According to HSE03, ordered Ta0.25Nb0.75P (space group C2, monoclinic) (remark: doubtful: it includes the strain energy of another functional's geometry) has an energy of mixing from NbP and TaP in the I41md structure of -0.841 meV/atom.